Computed values

β-Si3N4(0001) with 6.0 NH2 and 6.0 NH per nm², etch step (*N)2(*NH)SiH + HCl(g) → (*N)2(*NH)SiCl + H2(g) (HCl replacing H), 1.50 nm² cell | transition-state theory on rev-vdW-DF2//r2SCAN+rVV10 (remark: r2SCAN+rVV10 missed its lab check on barriers; a higher saddle may lie on the way; a proton is already shared or passed in the adsorbed state) | log10 of the rate constant in s⁻¹ for reaction from the adsorbed state at 25 °C -16.7 | log10 of the rate constant in s⁻¹ for reaction from the adsorbed state at 250 °C -3.7 | log10 of the rate constant in s⁻¹ for reaction from the adsorbed state at 600 °C 3.3
α-cristobalite SiO<sub>2</sub>(101) at a single-silanol coverage of 4.9 groups/nm², etch step (*NH)SiF(CH3)2 + HF(g) + NH3(g) → *NH2 + NH3(g) + SiF2(CH3)2(g) (HF breaking the last Si-N back bond, with NH3 as the proton's relay), 1.63 nm² slab model | transition-state theory on HSE06-D3(BJ)//r2SCAN+rVV10 (remark: r2SCAN+rVV10 missed its lab check on barriers; a higher saddle may lie on the way; a proton is already shared or passed in the adsorbed state; the products lie above the transition state) | log10 of the rate constant in s⁻¹ for reaction from the adsorbed state at 25 °C 1.5 | log10 of the rate constant in s⁻¹ for reaction from the adsorbed state at 250 °C 6.8 | log10 of the rate constant in s⁻¹ for reaction from the adsorbed state at 600 °C 9.6